DFT results

formula; space group; case; theory; remark; result
monoclinic hafnium(IV) oxide; P21/c; Ta–H complex (Ta_Hf–H_i); HSE06; -; "trap level Et − Ev (2+/0) 3.65 eV; trap depth Ec − Et (2+/0) 2.03 eV; trap level Et − Ev (0/-) 4.98 eV; trap depth Ec − Et (0/-) 0.71 eV; trap level Et − Ev (-/2-) 5.50 eV; trap depth Ec − Et (-/2-) 0.18 eV"
VTaO5; P21/c; H interstitial (H_i); r²SCAN with HSE06 band edges; further charges may be stable; "trap level Et − Ev (+/0) 3.19 eV; trap depth Ec − Et (+/0) 0.41 eV"
HgCd2SeS2; Cmc21; Li on Cd's site; r²SCAN+rVV10 with HSE06 band edges; further charges may be stable; "trap level Et − Ev (+/-) 0.05 eV; trap depth Ec − Et (+/-) 1.34 eV"
BeHgS2; I-42d; Al-on-Be substitution (Al_Be); HSE06; -; "trap level Et − Ev (+/0) 2.48 eV; trap depth Ec − Et (+/0) 0.02 eV"
GaAgSiS4; I-4; Ag antisite on the Ga site (Ag_Ga); r²SCAN with HSE06 band edges; -; "trap level Et − Ev (-/2-) 1.62 eV; trap depth Ec − Et (-/2-) 1.94 eV"
zinc-blende Si0.5Ge0.5; -; silicon divacancy (V_Si–V_Si), chemically ordered alloy; HSE06; "v_Si–v_Si(0) can rearrange into a lower defect; v_Si–v_Si(-2) can rearrange into a lower defect; v_Si–v_Si can rearrange into a lower defect"; "trap level Et − Ev (0/2-) 0.62 eV; trap depth Ec − Et (0/2-) 0.47 eV"
RhGeTe3; R-3; F-on-Te substitution (F_Te); r²SCAN+rVV10 with HSE06 band edges; further charges may be stable; "trap level Et − Ev (+/-) 0.31 eV; trap depth Ec − Et (+/-) 0.29 eV"
GaLaTe2; P21/m; H interstitial (H_i); HSE06; further charges may be stable; "trap level Et − Ev (+/-) 1.11 eV; trap depth Ec − Et (+/-) 0.42 eV"